Calculated properties

Within PBEsol, the Bi impurity on the (111) surface of cubic copper (Cu) in Fm-3m (unreconstructed, with the A step (close-packed, with a square microfacet), on the vicinal (557) surface with terraces 12.4 Å wide, one Bi per 7.6 Å of step, with Bi in place of a top-layer Cu atom at the step's foot) (remark: converged only to about 0.04 eV) is found to have a ΔΦ relative to the clean surface of -0.02 eV.